Simulation summary

We ran optB88-vdW on orthorhombic GaInS3 (Cmc2_1) and found that its formation energy is -0.79 eV per atom.

We ran SCAN+rVV10 on orthorhombic MgHg2Be2S5 (Imm2) and found that its theoretical band-gap energy is 1.10 eV.

When TiNiSi (P4/nmm) is calculated with r2SCAN meta-GGA, the D(E) averaged from about 0.2 eV below to about 0.2 eV above E_F is 0.512 states/eV per atom, the direction-averaged Drude plasma frequency is 2.367 eV, the intraband plasma energy for polarisation parallel to the basal plane is 2.360 eV, the ħω_p,c is 2.383 eV, the directionally averaged resistivity–mean free path product is 23.73 10⁻¹⁶ Ω m² and the ab-plane ρ × λ is 25.45 10⁻¹⁶ Ω m².

When monoclinic Ca2LaBiO6 (C2/m) is calculated with vdW-DF2, the theoretical band-gap energy is 0.42 eV.

We ran DFT (PBEsol) on 1T-platinum ditelluride (+1% [11-20] uniaxial strain) and found that its lowest optical-branch frequency at the BZ center (negative for an imaginary mode) is 102.5 cm⁻¹.

We ran AM05 on orthorhombic ordered BaSe0.8Te0.2 (Immm) and found that its volume per atom is 37.2 Å3/atom.

We ran rVV10 on trigonal VWS2Te2 (P3m1) and found that its lowest optical-branch frequency at the BZ center (negative for an imaginary mode) is 20.32 cm⁻¹.

We ran optB88-vdW on trigonal Rb2LuScS4 (P-3m1) and found that its theoretical band-gap energy is 1.84 eV.

When tetragonal NbNiGe (P4/nmm) is calculated with r2SCAN meta-GGA, the unit cell dimension a is 3.623 Å, the c is 6.512 Å, the volumetric mass density is 8.711 g/cm3, the ⟨d_NN⟩ is 2.466 Å and the minimum pair distance r_min around Ni sites is 2.366 Å.

When cubic TaCu2In (Fm-3m) (+3% (110) biaxial strain) is calculated with r2SCAN+SOC, the D(E) averaged from about 0.2 eV below to about 0.2 eV above E_F is 0.445 states/eV per atom and the average v_F is 3.338 10⁵ m/s.

When tetragonal ordered Cs0.5Rb0.5AuH3 (I-4m2) is calculated with SevenNet-0 (machine-learned potential), the volume per atom is 14.8 Å3/atom.

When orthorhombic YPd (Cmcm) (in the unit cell of YNi) is calculated with rev-vdW-DF2 (remark: doubtful: it relaxed to a cell whose proportions differ from the given one's by over 8%), the D(E) averaged from about 0.2 eV below to about 0.2 eV above E_F is 0.659 states/eV per atom and the average v_F is 4.692 10⁵ m/s.

When rhombohedral ordered CdS0.25Se0.5Te0.25 (R3m) (in the unit cell of Hg4SSe2Te) is calculated with PET-OMat-S (machine-learned potential) (remark: without LO-TO splitting), the maximum zone-center phonon frequency (no LO-TO splitting) is 243 cm⁻¹.

We ran HSE06 hybrid DFT on Mg2Pd2Al (Immm) and found that its D(E) averaged from about 0.2 eV below to about 0.2 eV above E_F is 0.335 states/eV per atom.

When Mg5PdIn (P4/mmm) is calculated with rev-vdW-DF2, the formation energy is -0.25 eV per atom.

When tetragonal CaHf2Ir2 (I4/mmm) is calculated with HSE06 hybrid DFT, the elastic modulus C33 is 209.1 GPa, the elastic modulus C44 is 30.98 GPa, the Poisson's ratio (Hill) is 0.379, the longitudinal acoustic velocity (polycrystalline average) is 3.857 km s⁻¹, the v_t (polycrystal) is 1.705 km s⁻¹ and the Debye temperature derived from elastic moduli is 204.4 K.

When rhombohedral Zr2NbMoC3 (R3m) is calculated with DFT-LDA, the D(E) averaged from about 0.2 eV below to about 0.2 eV above E_F is 0.500 states/eV per atom.

We ran rVV10 on monoclinic ordered Zr0.5Ti0.5Se2 (P2/m) (+3% (100) biaxial strain) (remark: without LO-TO splitting) and found that its maximum zone-center phonon frequency (no LO-TO splitting) is 248 cm⁻¹.

When MgRuAgSi (F-43m) is calculated with SCAN, the D(E) averaged from about 0.2 eV below to about 0.2 eV above E_F is 0.443 states/eV per atom and the average v_F is 6.587 10⁵ m/s.

In the lab, HfO2 (phase not stated) shows a band gap of 5.6 eV (approximate, gate dielectric). When HfO2 (P42/nmc) (+1.5% uniaxial strain along [001]) is calculated with HSE06 hybrid DFT, the theoretical band-gap energy is 6.38 eV.

We ran DFT-LDA on tetragonal Y2NiCuC (P4/mmm) and found that its theoretical band-gap energy is 0.00 eV.

We ran DFT (PBEsol) on L12 Pt3In (Pm-3m) (+1.5% [111] uniaxial strain) and found that its D(E) averaged from about 0.2 eV below to about 0.2 eV above E_F is 0.758 states/eV per atom, its average v_F is 3.923 10⁵ m/s, its energy difference ΔE with respect to the unstrained lattice is 2.757 meV/atom and its uniaxial stress (tension positive) is 3.667 GPa.

We ran DFT (PBEsol) on tetragonal LaAg2Al2 (I4/mmm) ((110) biaxial strain, ε_∥ = +1.5%, ε_⊥ = 0) and found that its lowest optical-branch frequency at the BZ center (negative for an imaginary mode) is 55.01 cm⁻¹.

We ran DFT-LDA on CsCl-type CaPd (Pm-3m) and found that its volume per atom is 19.8 Å3/atom.

We ran HLE17 on orthorhombic magnesium selenate (MgSeO4) (Pmn2_1) and found that its hole effective mass m_h* harmonically averaged over directions is 2.999 m0.

When orthorhombic HfAl2 (Cmmm) is calculated with optB86b-vdW (remark: doubtful: it includes the strain energy of another functional's geometry), the formation energy is -0.43 eV per atom.

When trigonal Mg2CdO3 (P-3m1) (+0.8% (10-10) biaxial strain) is calculated with r2SCAN meta-GGA, the lowest optical-branch frequency at the BZ center (negative for an imaginary mode) is 128.2 cm⁻¹, the κ_l,avg (300 K) is 9.653 W/m-K, the κ_L (⊥ c, 300 K) is 10.81 W/m-K and the directionally averaged lattice thermal conductivity at 300 K without isotope scattering is 9.946 W/m-K.

When Ag2ZrCl6 (R-3) (+2% biaxial strain in the (0001) plane, other dimensions held) is calculated with r2SCAN+D3(BJ), the ⟨d_NN⟩ is 2.509 Å, the shortest bond length from Zr to its first coordination sphere is 2.480 Å and the maximum distance from Zr to its first-shell neighbors is 2.480 Å.

When Cd3Zn2S4Se (R3m) is calculated with HSE06 hybrid DFT (remark: without LO-TO splitting), the maximum zone-center phonon frequency (no LO-TO splitting) is 330 cm⁻¹.

When tetragonal ordered Sc0.5In0.5N (I4_1/amd) (+1.5% (001) biaxial strain) is calculated with r2SCAN meta-GGA, the unit cell dimension a is 4.673 Å, the c is 9.024 Å, the volumetric mass density is 6.329 g/cm3, the ⟨d_NN⟩ is 2.233 Å, the shortest bond length from Sc to its first coordination sphere is 2.211 Å and the maximum distance from Sc to its first-shell neighbors is 2.337 Å.

We ran r2SCAN meta-GGA on monoclinic ordered In0.4Ga0.4Al0.2As0.4Sb0.6 (Cm) and found that its hole effective mass m_h* harmonically averaged over directions is 0.082 m0, its max. Γ phonon freq. (computed cell) is 322.4 cm⁻¹ and its mixing enthalpy with respect to Cm Ga4AlAs2Sb3 and Cm In4AlAs2Sb3 is 4.529 meV/atom.

When orthorhombic ordered Cd0.5Hg0.5S0.25Te0.75 (Pmm2) is calculated with PET-OMAD-S (machine-learned potential), the bulk modulus K is 44 GPa.